Relaxed structures from a DFT study of interstitial O near the interface of monoclinic HfO2(001) on amorphous SiO2

They can include metastable forms and reference structures, such as a clean host or a free molecule. Learned potentials proposed many of the starting structures, and made any amorphous part.

A periodic cell (Hf100O357Si78, charge +1, net moment 1 μB), relaxed in HSE06:
535
Lattice="11.5873 11.5557 0 -11.3424 11.5557 0 0 0 26.6217" pbc="T T T"
O -0.963 1.83 0.11
O 0.531 4.079 0.057
O 2.886 8.642 0.096
O -3.518 8.834 0.107
O 7.945 8.839 0.105
O -8.006 11.324 0.096
O 3.455 11.324 0.096
O -0.843 13.387 0.115
O 0.649 15.635 0.057
O 3.007 20.195 0.097
O 1.187 6.735 0.218
O 1.303 18.292 0.213
O -5.172 15.702 0.321
O 6.286 15.703 0.309
O -1.822 5.298 0.527
O 0.598 9.308 0.516
O -8.551 13.853 0.52
O 2.911 13.854 0.516
O -1.704 16.856 0.523
O 0.719 20.865 0.515
O -3.879 11.822 0.62
O 7.583 11.817 0.622
Hf -5.767 11.406 0.674
Hf 5.695 11.407 0.673
O -6.007 7.017 0.77
O 5.464 7.017 0.757
Hf 3.556 6.782 0.949
Hf -1.458 9.013 0.974
Hf 3.672 18.338 0.957
Hf -1.336 20.571 0.972
Hf 0.791 2.232 1.221
Hf -3.701 4.489 1.248
Hf 0.913 13.789 1.224
Hf -3.571 16.042 1.258
Hf -2.212 12.344 1.411
Hf 9.253 12.345 1.405
Hf -6.608 14.746 1.393
Hf 4.853 14.748 1.383
Hf 0.136 5.585 1.584
Hf -9.05 10.1 1.554
Hf 2.414 10.1 1.553
Hf 0.255 17.142 1.582
Hf -4.636 7.996 1.676
Hf 6.83 7.994 1.673
O 3.63 4.904 1.767
O -10.14 11.87 1.783
O 1.326 11.872 1.787
O -3.014 14.244 1.837
O 8.441 14.243 1.818
O 3.747 16.456 1.766
O -5.603 9.735 1.892
O 5.86 9.731 1.888
O -0.826 7.354 2.01
O -0.705 18.908 2.01
O -1.326 10.692 2.413
O 10.135 10.693 2.403
O -5.861 13.007 2.371
O 5.6 13.009 2.361
O 0.918 3.777 2.545
O -3.713 6.17 2.462
O 1.037 15.334 2.545
O -3.591 17.725 2.467
O -8.171 8.36 2.574
O 3.292 8.357 2.572
O -0.634 1.747 2.741
O -2.839 8.672 2.72
O 8.625 8.668 2.72
O -0.51 13.301 2.746
O 1.683 6.27 2.826
O -7.603 10.964 2.789
O 3.864 10.963 2.785
O -5.024 15.574 2.84
O 6.434 15.578 2.827
O 1.807 17.827 2.821
O -1.132 5.116 3.23
O -7.79 14.409 3.231
O 3.67 14.406 3.227
O -1.021 16.663 3.223
O 1.256 9.736 3.274
O -3.195 12.109 3.282
O 8.273 12.114 3.284
O 1.378 21.293 3.273
O -5.563 7.587 3.498
O 5.895 7.58 3.49
Hf 2.632 4.618 3.692
Hf -1.963 6.97 3.705
Hf 4.847 9.348 3.741
Hf -6.617 9.352 3.747
Hf -11.118 11.557 3.653
Hf 0.348 11.555 3.656
Hf -4.184 13.843 3.694
Hf 7.278 13.848 3.682
Hf 2.753 16.173 3.69
Hf -1.839 18.523 3.708
Hf -7.362 12.61 4.031
Hf 4.105 12.61 4.025
Hf 1.779 7.931 4.128
Hf -2.784 10.304 4.103
Hf 8.679 10.302 4.094
Hf 1.9 19.489 4.129
Hf -0.597 3.353 4.154
Hf -5.142 5.691 4.17
Hf -0.474 14.909 4.157
Hf -5.013 17.247 4.175
O -9.395 12.348 4.413
O 2.072 12.339 4.419
O -2.6 3.039 4.511
O 4.335 5.385 4.487
O -4.794 10.038 4.462
O 6.667 10.029 4.458
O 4.45 16.949 4.48
O -0.229 7.558 4.572
O -2.471 14.558 4.55
O -0.107 19.109 4.571
O 10.555 10.553 5.048
O -5.471 12.876 5.046
O 5.993 12.872 5.034
O 1.315 3.639 5.102
O -3.242 5.936 5.113
O -0.903 10.553 5.069
O 1.436 15.19 5.104
O -3.115 17.484 5.121
O 3.655 8.249 5.161
O -7.812 8.252 5.162
O -0.301 1.468 5.337
O -7.073 10.723 5.349
O 4.389 10.719 5.348
O -0.174 13.024 5.342
O 2.081 6.076 5.415
O -2.5 8.39 5.369
O -4.717 15.336 5.401
O 6.737 15.336 5.385
O 2.196 17.631 5.415
O -2.378 19.94 5.372
O 1.377 8.975 5.921
O -3.167 11.333 5.921
O 8.293 11.304 5.922
O -7.733 13.603 5.908
O 3.73 13.606 5.901
O -0.834 15.959 5.944
O 1.496 20.525 5.922
O -0.956 4.388 5.956
O 5.968 6.601 6.049
O -5.5 6.588 6.052
Hf 1.607 1.738 6.281
Hf -2.974 4.058 6.34
Hf -0.598 8.622 6.336
Hf -5.167 10.967 6.291
Hf 6.297 10.964 6.284
Hf 1.733 13.294 6.278
Hf -0.477 20.178 6.339
Hf 3.945 6.356 6.367
Hf -2.84 15.611 6.357
Hf 4.06 17.92 6.37
Hf -8.347 9.657 6.745
Hf 3.124 9.653 6.737
Hf -1.413 11.977 6.722
Hf 10.037 11.978 6.708
Hf -6.009 14.31 6.719
Hf 5.452 14.312 6.713
Hf 0.786 5.062 6.777
Hf -3.761 7.354 6.776
Hf 0.904 16.624 6.781
Hf -3.629 18.907 6.783
O -9.322 11.444 7.04
O 4.384 4.537 7.148
O -4.752 9.121 7.084
O 6.732 9.127 7.104
O 2.157 11.443 7.053
O 9.11 13.798 7.136
O 4.501 16.094 7.14
O -0.131 6.858 7.237
O -2.278 13.833 7.238
O -0.014 18.413 7.245
O -0.457 21.836 7.645
O 1.667 3.359 7.71
O -0.56 10.271 7.683
O -5.095 12.613 7.674
O 6.344 12.61 7.655
O 1.773 14.914 7.715
O -2.876 5.666 7.754
O -7.451 7.96 7.771
O 4.011 7.958 7.772
O -2.769 17.217 7.767
O 0.114 1.293 7.949
O -6.667 10.53 7.924
O 4.805 10.518 7.924
O 0.248 12.836 7.949
O 2.461 5.922 8.039
O -2.1 8.197 8.017
O -4.299 15.165 8.004
O 7.16 15.186 7.995
O 2.58 17.472 8.04
O -1.976 19.75 8.035
O 2.014 9.285 8.509
O -2.503 11.625 8.495
O 8.961 11.643 8.518
O -7.048 13.988 8.536
O 4.41 13.988 8.534
O 2.146 20.859 8.513
O -0.287 4.714 8.615
O -0.225 16.24 8.604
O -4.771 7.048 8.685
O 6.671 7.034 8.68
Hf -5.78 8.812 8.936
Hf 5.691 8.812 8.934
Hf -10.371 11.112 8.872
Hf 1.122 11.099 8.873
Hf -3.426 13.392 8.918
Hf 8.055 13.438 8.903
Hf 3.329 4.198 8.965
Hf -1.244 6.497 9.031
Hf 3.474 15.78 8.969
Hf -1.098 18.076 9.065
Hf -6.648 12.151 9.283
Hf 4.866 12.154 9.263
Hf 0.161 2.89 9.373
Hf -4.35 5.215 9.441
Hf 2.532 7.54 9.434
Hf -2.072 9.821 9.353
Hf 9.394 9.839 9.354
Hf 0.319 14.457 9.355
Hf -4.23 16.761 9.421
Hf 2.631 19.11 9.458
O 7.406 9.54 9.73
O -4.063 9.601 9.667
O -8.638 11.828 9.659
O 2.879 11.77 9.667
O -1.821 2.451 9.882
O 0.523 7.123 9.938
O -6.226 16.432 9.869
O 5.235 16.457 9.863
O 0.664 18.645 9.926
O -1.649 13.678 10.146
O -0.075 21.683 10.202
O 2.02 3.18 10.302
O -2.47 5.364 10.347
O -0.204 10.212 10.317
O -4.774 12.406 10.261
O 6.726 12.407 10.255
O 2.15 14.764 10.286
O -7.017 7.742 10.394
O 4.425 7.745 10.391
O -2.364 16.905 10.372
O -6.33 10.247 10.497
O 5.152 10.233 10.507
O 0.683 12.604 10.469
O -3.95 14.832 10.52
O 7.471 14.853 10.537
O 0.466 0.992 10.55
O 2.852 5.593 10.613
O 2.981 17.165 10.638
O -1.767 7.955 10.708
O -1.639 19.458 10.734
O 4.463 13.181 11.049
O 2.104 8.866 11.1
O -2.544 11.019 11.062
O 8.98 10.962 11.132
O -7.03 13.184 11.068
O 2.256 20.371 11.116
O -0.099 15.431 11.226
O -0.212 3.873 11.254
O -4.705 6.063 11.526
Hf -9.021 12.754 11.533
Hf 2.507 12.754 11.486
O -4.609 17.679 11.519
Hf -2.247 3.666 11.592
Hf 4.727 5.913 11.617
Hf 0.165 8.227 11.628
Hf -4.438 10.484 11.576
Hf 7.075 10.475 11.594
Hf -0.885 11.957 11.583
Hf -2.137 15.228 11.614
Hf 4.87 17.486 11.634
Hf 0.251 19.803 11.71
Hf 10.761 11.538 11.839
Hf -5.225 13.778 11.787
Hf 6.27 13.772 11.8
Hf -7.579 9.443 11.903
Hf 3.864 9.488 11.895
Hf 1.556 4.582 12.011
Hf 1.681 16.159 12.017
O -4.301 8.649 12.16
O -8.44 11.115 12.316
Hf -3.058 7.154 12.415
O 7.531 8.781 12.385
O 2.999 11.145 12.386
Hf -2.93 18.615 12.411
O 1.482 6.846 12.471
O -6.352 15.429 12.479
O 5.128 15.404 12.496
O 1.589 18.41 12.574
O -0.995 9.832 12.66
O -0.325 21.388 12.702
O 2.532 2.893 12.845
O 9.767 13.204 12.819
O 2.649 14.426 12.826
O 7.326 12.246 12.879
O -4.128 12.279 12.873
O -1.734 13.334 12.9
O -7.449 7.68 13.003
O 3.976 7.737 13.001
O 0.616 12.056 12.983
O 7.761 14.644 13.047
O -2.132 5.052 13.053
O -0.905 7.124 13.143
O -2.162 9.461 13.098
O 5.461 10.519 13.059
O -6.005 10.555 13.078
O -3.796 14.69 13.062
O -1.999 16.511 13.115
O -10.639 12.199 13.154
O -0.852 18.627 13.183
O 3.286 5.397 13.258
O 3.404 16.921 13.271
Si 2.693 6.879 13.544
Si -7.36 14.683 13.544
Si 4.099 14.662 13.539
O 0.466 4.8 13.629
O 4.877 13.149 13.59
O -6.568 13.184 13.596
O 0.584 16.315 13.633
Si 2.843 18.417 13.592
Si -3.16 13.341 13.694
Si 8.375 13.267 13.655
Si -0.866 5.633 13.909
Si -0.744 17.143 13.95
O 1.311 9.718 14.086
Si -6.324 11.639 14.234
Si 5.132 11.603 14.217
O 1.724 21.369 14.265
O -3.354 7.097 14.379
Si 0.666 11.238 14.36
O -3.27 18.499 14.377
Si -10.646 11.268 14.467
O 2.164 7.384 14.987
O -0.796 11.002 15.039
O 3.886 10.981 15
O 10.774 11.004 15.047
O -7.563 11.078 15.056
O -7.468 15.088 15.056
O 3.981 15.053 15.056
O 2.425 18.952 15.062
O 8.28 13.232 15.275
O -3.196 13.301 15.31
Si 1.435 8.76 15.426
O -5.224 11.833 15.385
O 6.202 11.805 15.394
O -1.058 5.441 15.508
O 1.582 11.941 15.499
O -0.902 16.949 15.549
Si 1.742 20.348 15.536
O 8.966 9.097 15.604
O -9.852 11.948 15.725
O -2.64 9.205 15.817
Si -3.124 19.21 15.799
Si -3.283 7.701 15.857
O -0.086 8.626 15.925
O 0.199 20.199 15.963
Si -0.982 21.324 16.025
Si -1.189 9.819 16.093
Si 2.809 11.107 16.172
Si 6.972 12.936 16.24
Si -8.573 11.128 16.298
Si -4.5 12.963 16.266
O 6.756 7.848 16.428
O 6.073 14.281 16.449
O -4.767 7.788 16.454
O 2.3 9.598 16.51
O -5.398 14.304 16.478
Si 4.675 15.116 16.5
Si -6.785 15.155 16.505
O -8.994 9.594 16.669
O 4.737 5.174 16.783
O 4.848 16.687 16.802
O -2.469 6.867 17.003
O -2.337 18.407 16.993
Si -1.217 5.853 17.062
Si -1.089 17.394 17.092
O 10.271 10.34 17.513
O 3.396 11.853 17.454
O -7.87 14.54 17.516
O 3.584 14.487 17.5
O 0.131 6.589 17.568
O 4.547 7.729 17.65
O -1.098 10.436 17.56
O -7.932 11.89 17.552
O 0.247 18.143 17.606
O -6.954 7.696 17.679
O -4.175 12.327 17.71
O 7.302 12.328 17.698
Si -5.449 8.308 17.808
Si 6.062 8.322 17.789
Si 4.171 6.171 17.932
O -5.198 9.894 17.861
O 6.303 9.906 17.865
Si 4.282 17.687 17.949
O 2.593 6.016 18.114
O 2.705 17.521 18.131
O -1.435 4.666 18.185
O -1.309 16.214 18.221
Si 3.124 13.192 18.331
Si -8.281 13.246 18.374
O 1.493 1.679 18.713
Si -4.465 11.062 18.71
Si 7.029 11.072 18.716
O 1.561 13.21 18.704
Si 1.18 6.39 18.773
Si 1.307 17.939 18.798
Si -1.407 10.609 19.127
Si 10.07 10.587 19.081
O -4.868 7.713 19.209
O 6.625 7.705 19.19
O 4.941 5.685 19.262
O -3.018 10.65 19.331
O 5.063 17.217 19.278
O 8.469 10.676 19.354
O 10.844 11.938 19.482
O 1.319 7.74 19.627
O -0.671 11.957 19.596
O 4.065 13.174 19.62
O 1.476 19.295 19.635
Si -0.763 4.382 19.668
O 0.633 5.203 19.719
O -7.357 13.283 19.678
Si -0.634 15.947 19.705
O 0.757 16.768 19.76
Si 0.377 1.469 19.869
O -5.524 11.369 19.885
O 5.965 11.357 19.893
Si 0.488 13.029 19.91
O -0.588 20.941 19.927
O -0.439 2.844 19.987
O -0.736 9.386 19.95
O -0.303 14.415 20.039
Si -5.361 6.441 20.071
Si 6.116 6.444 20.059
O -4.114 5.467 20.317
O -3.991 17.013 20.317
Si 0.718 8.927 20.512
O -9.649 10.148 20.465
O 1.797 10.145 20.467
Si 0.859 20.486 20.504
Si -6.525 12.345 20.686
Si 4.929 12.315 20.667
O -1.701 4.862 20.895
O -1.574 16.435 20.924
O -10.167 12.571 21.225
O 1.328 12.576 21.24
Si -3.16 5.011 21.535
O -6.023 6.839 21.502
O 5.448 6.833 21.491
O -5.507 13.28 21.503
O 5.911 13.305 21.46
Si -3.039 16.579 21.547
Si 2.2 11.241 21.607
Si -9.271 11.253 21.6
O 3.806 11.533 21.568
O -7.669 11.567 21.563
O -6.125 15.758 21.994
O 5.329 15.769 21.994
O 0.558 8.475 22.061
O 7.848 15.146 22.121
O -3.603 15.158 22.145
O 0.685 20.04 22.055
Si 6.345 14.561 22.349
Si -5.101 14.561 22.371
Si 5.026 5.706 22.572
Si 5.144 17.268 22.582
O -3.179 6.179 22.682
O -3.066 17.758 22.68
O -9.746 10.613 23.033
O 1.722 10.601 23.038
O 3.535 5.826 23.114
O 3.654 17.392 23.126
Si 0.755 9.325 23.42
Si 0.879 20.888 23.415
O -5.467 5.841 23.863
O -5.285 14.026 23.897
O 6.165 14.008 23.87
O -5.348 17.4 23.859
Si -4.068 6.602 23.985
O -0.679 9.803 23.965
Si -3.954 18.169 23.985
O -0.559 21.359 23.959
O -4.337 8.166 24.25
O 7.114 8.174 24.252
O -1.202 12.246 24.34
O 10.267 12.246 24.336
O -0.231 2.978 24.422
O 1.713 4.657 24.369
O -0.113 14.533 24.425
O 1.833 16.211 24.371
O -3.175 10.406 24.499
O 8.288 10.41 24.496
Si 3.218 5.165 24.566
O 1.344 8.398 24.603
O -7.808 12.985 24.593
O 3.647 12.98 24.587
Si 3.338 16.718 24.57
O 1.469 19.963 24.6
O -0.745 5.496 24.762
Si -1.65 10.758 24.808
Si 9.815 10.759 24.803
O -0.626 17.052 24.76
Si -6.531 13.983 24.901
Si 4.928 13.975 24.887
O -7.195 15.442 24.94
O 4.269 15.436 24.928
Si 0.334 4.349 25.068
Si 0.452 15.905 25.069
Si -0.365 1.606 25.212
Si -0.247 13.162 25.216
O -3.309 6.025 25.299
Si -4.181 9.407 25.292
Si 7.281 9.415 25.292
O -3.191 17.589 25.295
O 3.446 6.208 25.718
O -5.509 10.192 25.718
O 5.952 10.2 25.715
O -10.205 12.636 25.687
O 1.254 12.634 25.689
O 3.568 17.752 25.729
Si -1.773 6.208 25.776
Si -1.655 17.767 25.772
O -1.314 7.713 26.017
Si 2.892 12.65 25.984
Si -8.568 12.651 25.986
O -1.193 19.27 26.014
Si 1.388 8.213 26.199
Si 1.509 19.771 26.196
O -1.488 10.758 26.427
O 9.977 10.758 26.422
O -6.127 13.382 26.372
O 5.336 13.379 26.36
